First-principles data

V2PdN in R3m by DFT-HSE06 => computed band gap 0.00 eV